compound  symmetry  system  functional  remark  result
Cs2Sn2O5  C2/m  -  mBJ  -  calculated band gap E_g 2.94 eV
orthorhombic LiGeN  Pnma  -  DFT-r2SCAN  doubtful  CBM effective mass 1.48 m0
tetragonal carbon dioxide  P42/mnm  at 2 GPa  rVV10  doubtful: two programs disagree under rVV10  directionally averaged hole effective mass (harmonic mean) 2.387 m0
C46H26Br6N8O12  P-1  at 1 GPa  vdW-DF2  -  calculated band gap E_g 1.23 eV
trigonal V2MgSr3O9  P-3m1  -  DFT-r2SCAN  -  maximum local spin moment 0.000 Bohr magnetons
tetragonal Ga2SiSe  I-42d  -  r2SCAN+D3(BJ)  doubtful: it includes the strain energy of another functional's geometry  heat of formation -0.30 eV atom⁻¹
Sb3Se4  P63/m  -  SG4  -  average DOS within approximately ±0.4 eV of the Fermi level 0.432 states/eV per atom
Sc3CrHf3N8  R-3m  -  HSEsol  -  maximum local spin moment 2.701 Bohr magnetons
monoclinic YSeS  Cm  -  DFT-HSE06  -  calculated minimum direct band gap 2.766 eV
orthorhombic Al6Co5Ir  Cmmm  -  DFT-r2SCAN  -  average DOS within approximately ±0.4 eV of the Fermi level 0.417 states/eV per atom; polycrystalline shear modulus in the Voigt-Reuss-Hill approximation 132.1 GPa; polycrystalline Young's modulus (Hill) 326.6 GPa; isotropic Poisson ratio (VRH) 0.236; longitudinal wave velocity of the polycrystalline aggregate 7.053 km s⁻¹; speed of sound (shear waves, polycrystal) 4.146 km s⁻¹
tetragonal FeO4  I-42m  in the RuO4 lattice  HSE06+D3  -  second-order elastic constant C33 8.37 GPa; second-order elastic constant C44 3.06 GPa; isotropic Poisson ratio (VRH) 0.260
monoclinic CdCu2GeSe2Te2  C2  -  MACE-MPA-0 (machine-learned potential)  without LO-TO splitting  highest optical phonon frequency at Γ 218 cm^-1